Formula, Symmetry, Case, Functional, Remark, Ratio of the island's greatest width to its least, Share of the island's perimeter (taken by the step along [1-10]) [%], Share of the island's perimeter (taken by the step along [1-11]) [%], Share of the island's perimeter (taken by the step along [001]) [%]
Mo, "Im-3m, #229", "large two-dimensional adatom island on the (110) face, unreconstructed, Wulff construction at 0 K using steps along [1-10], [1-11] and [001]", r2SCAN+rVV10 on rescaled PBEsol geometries, this method missed its lab check, 1.33, 10, 73, 17